Simulation summary

| crystal | symmetry | case | functional | remark | surface energy [J/m²] |
|---|---|---|---|---|---|
| KIrS2 | R3m | (11-20) surface, 9.2 Å film | r2SCAN+SOC | doubtful: it includes the strain energy of another functional's geometry | 0.93 |